V4FeSiC2 (I4/mcm) was studied in PBE, where its formation energy equals -0.4 eV per atom. Within HSE06@PBE, CdSn3O4 (P4mm) is found to have a calculated band gap Eg of 0.9 eV.